DFT results

Within r²SCAN, orthorhombic LaScPd (Amm2, no. 38) (without spin polarization) is found to have an E$_f$ of -0.54 eV/atom.